Calculated properties

We ran DFT-r2SCAN on Fe4Co3 (R-3m) and found that its shear modulus is 107 GPa and its modulus of elasticity in tension is 273 GPa. We ran DFT-r2SCAN on iridium rhenium oxide (Ir2ReO6) (P4_2/mnm, No. 136) and found that its magnetization M is 0.0 μB/atom. When BrClCs2F4Te (C2/c, No. 15) is calculated with DFT-HSE06, the theoretical Eg^dir is 4.83 eV and the theoretical E_gap with SO coupling is 4.71 eV. We ran DFT-r2SCAN on AsB3P2 (Cmc2_1, No. 36) and found that its heat of formation is -0.3 eV/atom. When Pt4Cu3 (R-3m) is calculated with DFT-r2SCAN, the cell volume per atom is 14 Å3/atom. We ran DFT-r2SCAN on a neutral Ca vacancy in CaSn4Te5 (C2/m) and found that its net moment change per monovacancy (ΔM_vac) is 0.00 μB. We ran DFT-r2SCAN on Ru2NbAl (Fm-3m) and found that its compression modulus is 249 GPa. We ran DFT-PBEsol on a (211)-oriented surface of vanadium nickel silicide (V3Ni2Si) (Fd-3m, No. 227) (no spin) and found that its surface energy is 2.6 J/m². When a (10-11)-oriented surface of terbium iridium boride (TbIr3B2) (P6/mmm, No. 191) (another cut) is calculated with DFT-r2SCAN, the surface energy is 2.0 J/m². When monazite-type strontium selenate is calculated with DFT-r2SCAN, the compression modulus is 61 GPa. We ran DFT-r2SCAN on Ge4O17Rb8Zn4 (P2_1, No. 4) and found that its cell volume per atom is 16 Å3/atom. When α-vanadium oxysulfate is calculated with r2SCAN+U (remark: the magnetic order is undecided), the highest magnetic moment on any atom is 0.73 μB, the magnetisation μ0M is 0.15 T and the energy change from FM to the most stable non-FM ordering is 0.0 meV per magnetic atom.